Within PBEsol, the (100) facet of IrRu₃ (Imm2) (film thickness 8.1 Å) is found to have a work function of 4.66 eV. Within r2SCAN, the (110) surface of TiRhCoAl (P4mm) (4.2 Å film) is found to have a work function of 4.64 eV. An atomically thin sheet of SnZrS₂Se₂ (Pm) (2-layer slab) was studied in PBE+D3(BJ) (remark: doubtful), where its work function equals 5.90 eV. An atomically thin sheet of VSeTe (P3̄m1) (1 layer thick) was studied in rev-vdW-DF2 (remark: doubtful), where its work function equals 5.47 eV. Within LDA, the (110) facet of beta1-ZnNi (P4/mmm) (film thickness 5.7 Å) is found to have a work function of 4.34 eV. Within PW91, the (110) facet of B2 AgSc (film thickness 7.3 Å) is found to have a work function of 3.06 eV. The (111) facet of Mg₃Pd (Pm3̄m) (film thickness 9.6 Å) was studied in PBEsol, where its work function equals 4.07 eV. Within PBEsol, the (0001) surface of D019 Ti3Sn (P63/mmc) (4.7 Å film) is found to have a work function of 4.34 eV. Within r2SCAN, the (0001) facet of hexagonal sodium bismuthide (P6₃/mmc) (film thickness 5.6 Å) is found to have a work function of 3.62 eV. The (100) surface of PtCu3 (P2/m) (8.4 Å film) was studied in PBEsol, where its work function equals 4.79 eV. Within LDA, the (110) facet of froodite (PdBi₂) (film thickness 8.2 Å) is found to have a work function of 4.43 eV. The (110) facet of PdCo₃ (Pmmm) (film thickness 6.2 Å) was studied in PBEsol, where its work function equals 5.14 eV.